{"compound": "Th2Fe3Si4", "space_group": "Cmcm", "method": "r2SCAN meta-GGA", "ΔEf [eV/atom]": -0.57}